Calculated properties

Compound & Symmetry & System & Theory & Remark & Result \\
\hline
rhombohedral LaAlO3 & R-3c & Ca on La's site next to N on O's site, in its lowest form at each charge & HSE06 & rough, as the host's stress is far from linear; the supercell may bias an open shell's anisotropy; depends on the cell's size; not checked against measurements & CTL (+3/+2) referenced to the valence band edge, cell volume changed hydrostatically by -1.5% 1.316 eV; CTL (+3/+2) referenced to the valence band edge, cell volume changed hydrostatically by +1.5% 1.415 eV; thermodynamic transition level ε(+3/+2) relative to the valence band maximum under +2% biaxial strain in the (001) plane 0.962 eV \\
monoclinic HfO₂ & P2₁/c & complex formed by tantalum substituting for hafnium and strontium substituting for hafnium, most favourable atomic arrangement for each defect charge & HSE06 & the supercell may bias an open shell's anisotropy; not checked against measurements & CTL (-1/-2) referenced to the valence band edge, cell volume changed hydrostatically by -1.5% 5.065 eV; CTL (-1/-2) referenced to the valence band edge, cell volume changed hydrostatically by +1.5% 4.980 eV; thermodynamic transition level ε(-1/-2) relative to the valence band maximum under -2% biaxial strain in the (001) plane 5.201 eV; thermodynamic transition level ε(-1/-2) relative to the valence band maximum under +2% biaxial strain in the (001) plane 4.902 eV; thermodynamic transition level ε(-1/-2) relative to the valence band maximum, uniaxial stress along [100] giving -1% strain 5.062 eV; thermodynamic transition level ε(-1/-2) relative to the valence band maximum, uniaxial stress along [100] giving +1% strain 4.967 eV \\
zinc-blende ZnSe & - & complex formed by the zinc vacancy and aluminum substituting for zinc, most favourable atomic arrangement for each defect charge & HSE06 & not checked against measurements & CTL (0/-1) referenced to the valence band edge, cell volume changed hydrostatically by -1.5% 0.384 eV; CTL (0/-1) referenced to the valence band edge, cell volume changed hydrostatically by +1.5% 0.433 eV; charge transition level ε(0/-1) relative to the VBM at -2% biaxial strain in the (001) plane, most favorable defect orientation 0.364 eV; charge transition level ε(0/-1) relative to the VBM at +2% biaxial strain in the (001) plane, most favorable defect orientation 0.364 eV; (0/-1) charge transition level above the VBM at -1% strain under uniaxial stress along [110], most favorable defect orientation 0.378 eV; (0/-1) charge transition level above the VBM at +1% strain under uniaxial stress along [110], most favorable defect orientation 0.394 eV \\
cubic CdTe & - & complex formed by hydrogen in an interstitial position and the cadmium vacancy, most favourable atomic arrangement for each defect charge & HSE06 & not checked against measurements & CTL (+1/-1) referenced to the valence band edge, cell volume changed hydrostatically by -1.5% 0.246 eV; CTL (+1/-1) referenced to the valence band edge, cell volume changed hydrostatically by +1.5% 0.354 eV; charge transition level ε(+1/-1) relative to the VBM at -2% biaxial strain in the (001) plane, most favorable defect orientation 0.257 eV; charge transition level ε(+1/-1) relative to the VBM at +2% biaxial strain in the (001) plane, most favorable defect orientation 0.288 eV; (+1/-1) charge transition level above the VBM at -1% strain under uniaxial stress along [110], most favorable defect orientation 0.267 eV; (+1/-1) charge transition level above the VBM at +1% strain under uniaxial stress along [110], most favorable defect orientation 0.297 eV \\
diamond-cubic Ge & - & complex formed by carbon at a substitutional site and bismuth at a substitutional site, most favourable atomic arrangement for each defect charge & HSE06 & - & CTL (+1/0) referenced to the valence band edge, cell volume changed hydrostatically by -1.5% 0.422 eV; CTL (+1/0) referenced to the valence band edge, cell volume changed hydrostatically by +1.5% 0.389 eV; charge transition level ε(+1/0) relative to the VBM at -2% biaxial strain in the (001) plane, most favorable defect orientation 0.322 eV; charge transition level ε(+1/0) relative to the VBM at +2% biaxial strain in the (001) plane, most favorable defect orientation 0.190 eV; (+1/0) charge transition level above the VBM at -1% strain under uniaxial stress along [110], most favorable defect orientation 0.315 eV; (+1/0) charge transition level above the VBM at +1% strain under uniaxial stress along [110], most favorable defect orientation 0.323 eV \\
rutile SnO2 & P42/mnm & Al on Sn's site next to Al on Sn's site, in its lowest form at each charge & HSE06 & the supercell may bias an open shell's anisotropy; not checked against measurements & CTL (0/-1) referenced to the valence band edge, cell volume changed hydrostatically by -1.5% 0.613 eV; CTL (0/-1) referenced to the valence band edge, cell volume changed hydrostatically by +1.5% 0.651 eV; thermodynamic transition level ε(0/-1) relative to the valence band maximum under -2% biaxial strain in the (001) plane 0.627 eV; thermodynamic transition level ε(0/-1) relative to the valence band maximum under +2% biaxial strain in the (001) plane 0.651 eV; (0/-1) charge transition level above the VBM at -1% strain under uniaxial stress along [100], most favorable defect orientation 0.636 eV; (0/-1) charge transition level above the VBM at +1% strain under uniaxial stress along [100], most favorable defect orientation 0.639 eV \\
2H-AlN & - & complex formed by sulfur substituting for nitrogen and carbon substituting for nitrogen, most favourable atomic arrangement for each defect charge & HSE06 & the pair may not be bound; not checked against measurements & CTL (+2/+1) referenced to the valence band edge, cell volume changed hydrostatically by -1.5% 0.467 eV; CTL (+2/+1) referenced to the valence band edge, cell volume changed hydrostatically by +1.5% 0.404 eV; thermodynamic transition level ε(+2/+1) relative to the valence band maximum under -2% biaxial strain in the (001) plane 0.531 eV; thermodynamic transition level ε(+2/+1) relative to the valence band maximum under +2% biaxial strain in the (001) plane 0.346 eV; (+2/+1) charge transition level above the VBM at -1% strain under uniaxial stress along [100], most favorable defect orientation 0.458 eV; (+2/+1) charge transition level above the VBM at +1% strain under uniaxial stress along [100], most favorable defect orientation 0.423 eV \\